## rhombohedral AgInSe2 (AISe) (No. 166), Ti_In, site fraction 1/7
DFT-PBEsol results
density of states within about 0.4 eV of the Fermi energy: 0.302 states/eV per atom

## monoclinic In2Al3NAs3Sb (No. 8)
DFT-r2SCAN results
ΔH_mix relative to Al5NAs3Sb (Cm) and In5NAs3Sb (Cm): 18.66 meV per atom

## rhombohedral Pd4GaAl3 intermetallic (No. 146), V_Ga^{0}, 32-atom supercell, referenced to the pure elements
r2SCAN+rVV10+SOC results
remark: doubtful: it includes the strain energy of another functional's geometry
E_f: 2.44 eV

## orthorhombic scandium aluminum oxide (Sc3AlO6) (No. 36), N_O (site 2 of 4), site fraction 1/24
SevenNet-l3i5 (machine-learned potential) results
substitution energy: 4.75 eV

## tetragonal magnesium cobalt germanide (MgCoGe) (No. 129), Rh_Co, site fraction 1/8
LAK results
density of states within about 0.4 eV of the Fermi energy: 0.443 states/eV per atom

## Sr2SbBr (R-3m)
HSE12 results
theoretical lowest direct band-gap energy E_dir: 1.856 eV
hole conductivity effective mass (directional harmonic mean): 0.517 m_0

## monoclinic calcium nickel germanide (Ca2Ni2Ge) (No. 15), (100) slab, t_film = 8.9 Å
DFT-r2SCAN results
workfunction: 2.83 eV

## monoclinic copper bismuth oxide (CuBiO2) (No. 12), (010) slab, t_film = 7.2 Å
DFT-r2SCAN results
surface energy per unit area: 0.29 J m⁻²